crystal & symmetry & system & functional & remark & result \\
\hline
hydrogen-passivated Si0.5Ge0.5(100)-2×1 surface with a single H bonded to every dimer atom & - & etch step (*Si)Ge(OH)3 + H2O(g) + H2O(g) → *SiH + Ge(OH)4(g) + H2O(g) (H2O breaking the last Ge-Si back bond, with a second H2O as the proton's relay; once the site has reacted with 2 H2O), Ge site with initial Ge-O bond lengths of 1.78, 1.79 and 1.80 Å and Ge-Si of 2.40 Å, cleavage of the 2.40 Å bond, 1.22 nm² surface cell & HSE06-D3(BJ)//r²SCAN+rVV10 & r2SCAN+rVV10 missed its lab check on barriers; one random arrangement of the alloy; the relay never takes the proton & energy barrier from the adsorbed reactants to the transition state 2.04 eV; E(TS) − E(separated reactants) 1.10 eV \\
HfZrO4 & Pc & Mn on Hf's site, polar orthorhombic phase, Hf and Zr in alternate (001) planes, charge -2, spin 5/2, about C1 symmetry, nucleus: O with 1 Hf at 2.08 Å, 2 Zr at 2.11 to 2.20 Å and 1 Mn at 2.34 Å, 2.34 Å from the atom with the most spin & DD-PBE0 on HSE06 geometries & - & Fermi contact hyperfine coupling a_iso of ¹⁷O -6.00 MHz; ¹⁷O anisotropic hfi parameter (A∥ − a)/2 -1.22 MHz; ¹⁷O NQCC 1.34 MHz; Voronoi spin population of the atom 0.036 electrons \\
uncovered (110) face of tungsten & - & band of the bend of CH bonded to two C and two W (mixed with the bend of CH bonded to two C and W; C-C stretch of CH bonded to two C and W; the 3rd highest in wavenumber of 5 such; 2 modes per cell) at the reacting site after the step RuCp2 → Ru(C5H5)* + C5H5*, A_cell = 1.1 nm² & r²SCAN+rVV10 & such values missed their lab check in r2SCAN+rVV10; the product may have lower forms & intensity-weighted band center in the harmonic approximation 904 cm-1 \\
amorphous HfO2 surface at a coverage of 6.7 OH per nm² & - & C atom (bonded to 3 H and N; one of 8 alike) of intact adsorbed Mo(NMe2)4, adsorption density 0.84 nm⁻² & HSE06 ΔSCF on r²SCAN+rVV10 geometries & not checked against measurements; one small patch, and a learned potential made the glass; a lower magnetic state wasn't used; at best metastable, as a reacted form is lower & C 1s core-level BE shift referenced to C bonded to 3 H and N in the isolated Mo(NMe2)4 precursor -0.64 eV \\
defect complex of an oxygen vacancy and an added hydrogen atom near the a-Hf0.5Zr0.5O2/a-SiO2 heterointerface & - & at a depth of 0.3 Å in amorphous Hf0.5Zr0.5O2 from interface 1 & HSE06 & one site in one model; the passivant doesn't stay bonded at the defect & net magnetic moment (spin only) in charge state +2 1 μB; length of the shortest bond formed by the H atom, with O, charge state +2 0.969 angstrom; IAO atomic charge of H for the defect in charge state +2 0.40 e; Hirshfeld spin moment of the Hf atom carrying the most spin, charge state +2 0.34 μB \\
Sc-doped tetragonal (P42/nmc) ZrO2 with Sc on 12.5% of cation sites and compensating vacancies on 3.12% of O sites & - & in-plane lattice fixed to the polar phase's (001) plane at 0% biaxial strain, most stable orientation of this phase, one Zr28Sc4O62 special quasirandom structure & HSE06 on r²SCAN+rVV10 geometries & not checked against measurements & calculated bandgap energy (counting any defect levels) 5.66 eV \\
monoclinic zirconia & P2_1/c & (Sc_Zr + V_O) complex, charge +2, spin 1/2, on the O site with 3 Zr at a mean 2.09 Å, about C1 symmetry, nucleus: O with 3 Zr at 2.05 to 2.22 Å, 2.59 Å from the atom with the most spin & HSE06 & - & oxygen-17 hyperfine interaction tensor eigenvalue closest to zero -2.57 MHz; intermediate-magnitude principal value of the ¹⁷O hyperfine tensor -3.07 MHz; ¹⁷O A-tensor eigenvalue of largest magnitude -46.7 MHz; core-polarization contribution to the ¹⁷O isotropic hyperfine coupling constant 12.4 MHz \\
cubic Y2O3 & Ia-3 & N on O's site next to Si on Y's site, charge +2, C1 symmetry, local vibrational mode: the 5th highest of 5, mainly a stretch of O-N & r2SCAN & its lab check passed, but had no case like this; may lie within the host's longitudinal optical band & harm. freq. 655 cm-1; harmonic LVM frequency (defect nitrogen as ¹⁵N instead of ¹⁴N) 647 cm-1; ω_harm (¹⁶O→¹⁸O, one O at 1.60 Å from defect N) 636 cm-1 \\
intermediate of the gas-phase ligand exchange ScCp2Cl + AlH3 → ScHCpCl + AlH2Cp & - & in the singlet state, with the new bonds and those yet to be cleaved & ωB97M-V//ωB97X-D3(BJ) & not checked against measurements & ΔH_298 with respect to the isolated reactants -74.5 kJ/mol \\
reaction Al(iPr-amd)(C2H5)2* → Al(iPr-amd)(C2H5)* + C2H5* on Al-terminated NiAl(100) & - & iPr-amd: N,N'-diisopropylacetamidinate & RPBE//rev-vdW-DF2 & - & ETS relative to the gas-phase reactant 0.82 eV \\
NbOI2-type monolayer of NbOClBr (Cl above, Br below) & - & structural relaxation initialized in a polar state & PBEsol & not checked against measurements & lattice vector length along the metal-oxygen chain axis 3.866 angstrom; repeat distance along the halogen-bridged axis 6.815 angstrom; height difference h between the uppermost and lowermost atomic planes 4.01 angstrom; dimerization of the metal atoms, long minus short metal–metal separation across the halogen bridges 0.886 angstrom; in-plane polarization P_2D 134 pC/m; out-of-plane electrostatic potential difference Δφ, vacuum above minus below -0.438 V \\
wurtzite AlN & P63mc & Au on Al's site, charge 0, spin 1, about C1 symmetry, nucleus: N with 3 Al at 1.83 to 1.88 Å and 1 Au at 2.12 Å, 2.12 Å from the atom with the most spin & r²SCAN on HSE06 geometries & - & CQ(¹⁴N) 2.61 MHz; Voronoi spin population of the atom 0.207 electrons \\
reaction IrF6* → IrF5* + F* on Si-terminated IrSi(011) (axes b < a < c) precovered with 7.6 CH3 per nm² & - & lateral cell area: 1.57 nm² & harmonic transition-state theory on r²SCAN+rVV10//rev-vdW-DF2 & the same calculation in rev-vdW-DF2 missed its lab check on clean surfaces' barriers; the layer rearranges into a higher form than its reference, and a lower one may exist; may be too fast, as any rise to the separated fragments isn't counted & log10 of the forward rate constant in s⁻¹ at 200 °C 11.3; log10 of the forward rate constant in s⁻¹ at 300 °C 11.5; log10 of the forward rate constant in s⁻¹ at 400 °C 11.6 \\
titanium trialuminide & I4/mmm & interstitial Ar diffusion, ground state Ar_Al with the Al atom pushed out, slow axis [001] & PBEsol + harmonic transition-state theory on rescaled r²SCAN geometries and vibrations & not checked against measurements; the lowest interstitial has a host atom off its site, which may take a high barrier to reach; in the undisturbed crystal it would dissolve less, bind to vacancies much more strongly and perhaps move faster; one saddle of the network is mostly a move of host atoms, with an assumed prefactor; most of the impurity would be trapped at vacancies, so a measured diffusivity would be lower; reaching this path from the most stable site may cost more & common logarithm of the diffusion constant in m² s⁻¹ at 100 °C -25.5; common logarithm of the diffusion constant in m² s⁻¹ at 400 °C -17.2; common logarithm of the diffusion constant in m² s⁻¹ at 800 °C -13.4; diffusion Ea (local Arrhenius slope, 400 °C) 1.37 eV; base-10 logarithm of the Arrhenius prefactor for diffusion in m²/s at 400 °C -7.0 \\
amorphous In-Ga-Zn oxide (In:Ga:Zn = 1:4:1) & - & O atom (bonded to 1 In, 2 Ga and 1 Zn; 3.20 Å from the defect) at interstitial H (charge -1; as a hydroxyl; nearest metals Ga at 2.5 Å, Ga at 2.6 Å, In at 2.8 Å, Ga at 2.8 Å and Ga at 3.6 Å) & r2SCAN & not checked against measurements; a learned potential made the glass; metals trap two of the electrons, and in HSE06 such forms are almost never as stable as charge +1; without the cell's charged background, about 0.2 eV higher per unit of positive charge; with the core hole its sign may differ & initial-state chemical shift of the O 1s binding energy from its mean in the defect-free film -0.04 eV; O 1s binding energy shift in the initial-state approximation, relative to the same atom without the defect -0.61 eV \\
HfSiO4 & I41/amd & F on O's site next to N on O's site, charge +1, spin 1/2, about Cs symmetry, nucleus: N with 1 Si at 1.74 Å and 2 Hf at 2.19 to 2.28 Å, part of the defect and with the most spin & HSE06 & - & isotropic ¹⁴N hfcc 23.2 MHz; ¹⁴N anisotropic hyperfine constant b (A∥ = a + 2b) 39.0 MHz; CQ(¹⁴N) 5.70 MHz; η_EFG 0.24; Voronoi spin population of the atom 0.869 electrons; s-orbital spin population in the atom's PAW sphere 0.019 electrons \\